Calculated properties

Calculations on PdTeSe (Pmn2<sub>1</sub>, No. 31) with DFT-r2SCAN yield a λ of 0.713 and an electron mean free path at 300 K of 4.072 nm.
Calculations on TiV2Si6 (C222) with DFT-r2SCAN yield a λ of 0.234 and an electron mean free path at 300 K of 12.81 nm.
Calculations on MgAgAuY (F-43m, No. 216) with DFT-r2SCAN (remark: doubtful: two programs disagree under PBEsol) yield a λ of 0.603.
With DFT-PBEsol, we obtain for trigonal barium disilicide (P-3m1, No. 164) (-1.6% uniaxial strain along [11-20]) a λ of 0.404 and an electron mean free path at 300 K of 8.113 nm.
Calculations on AgPd<sub>3</sub> (Cmmm, No. 65) with DFT-PBEsol yield a λ of 0.229 and an electron mean free path at 300 K of 11.92 nm.
Calculations on La2Ag3Ga (Cm) with DFT-r2SCAN yield a λ of 0.476 and an electron mean free path at 300 K of 4.191 nm.
Calculations on Cu<sub>3</sub>HfS<sub>4</sub> (P-43m, No. 215) with DFT-r2SCAN (remark: doubtful) yield a λ of 0.518 and an electron mean free path at 300 K of 1.750 nm.
Calculations on NbMoN (Pmn21) with DFT-r2SCAN yield a λ of 1.035 and an electron mean free path at 300 K of 2.133 nm.
With DFT-r2SCAN, we obtain for Pd<sub>4</sub>NbTi (Pmmm, No. 47) a λ of 0.483 and an electron mean free path at 300 K of 5.930 nm.
With DFT-r2SCAN, we obtain for AlTiSr<sub>2</sub>O<sub>6</sub> (Fm-3m, No. 225) (on the lattice of Sr2ZrAlO6) a λ of 0.219 and an electron mean free path at 300 K of 4.313 nm.
With DFT-r2SCAN, we obtain for TaSi (Immm, No. 71) (remark: doubtful) a λ of 0.121 and an electron mean free path at 300 K of 23.81 nm.
With DFT-r2SCAN, we obtain for Ti5Al (Cmmm) (remark: doubtful) a λ of 0.797 and an electron mean free path at 300 K of 1.495 nm.
Calculations on Ag<sub>2</sub>ScMg (Fm-3m, No. 225) (on the lattice of MgScCu2) with DFT-r2SCAN yield a λ of 0.269 and an electron mean free path at 300 K of 10.15 nm.
With DFT-r2SCAN, we obtain for AgCu7 (Fm-3m) a λ of 0.148 and an electron mean free path at 300 K of 34.28 nm.
With DFT-PBEsol, we obtain for niobium monoxide (NbO) (Pm-3m, No. 221) a λ of 0.466 and an electron mean free path at 300 K of 9.141 nm.
Calculations on RuPdZnGa (Pmmm) with DFT-r2SCAN yield a λ of 0.153 and an electron mean free path at 300 K of 20.64 nm.